Simulation summary

With r²SCAN-D4/SMD//B3LYP-D4, we obtain for the NH₃-promoted aqueous-phase hydrolysis of the Ge-Si linkage in the GeH(OH)₂-SiH₃ cluster representing SiGe (3 additional explicit water molecules, 1 M etchant, associative mechanism) (remark: this method missed its lab check) a Gibbs energy of the reactant complex relative to the separated reactants (25 °C) of 6.2 kJ/mol, a Gibbs energy of the first intermediate relative to the separated reactants (adduct, 25 °C) of 39.8 kJ/mol, a Gibbs energy of the second transition state relative to the separated reactants (Ge-Si breaks, 25 °C) of 113.2 kJ/mol, a Gibbs energy of the second intermediate relative to the separated reactants (with the bond broken and a new group on the center, 25 °C) of 95.8 kJ/mol, a Gibbs energy of the third transition state relative to the separated reactants (H transfer, 25 °C) of 95.9 kJ/mol and a Gibbs energy of the product complex relative to the separated reactants (25 °C) of -10.8 kJ/mol.
With transition-state theory on r²SCAN+rVV10, we obtain for the reaction Si-C + HBr → Si-Br + H-C of one molecule with one Si-C bond in amorphous hydrogenated silicon carbide (a-SiC:H) containing 42 at.% hydrogen (Si₄₀C₄₄H₆₀ model) (one representative site: d(Si–C) = 1.92 Å, attacked Si neighbors 4 C, leaving C neighbors 2 H + 2 Si, ∠Si–C–X = 103°, 109°, 120° from this bond) (remark: not checked against measurements; the glass is a bond-switching model; other bonds change too; the highest of 2 saddles; a higher saddle may lie on the way; no tunnelling or back reaction) a log10 of the prefactor in s⁻¹ (including the zero-point term, 900 °C) of 13.3.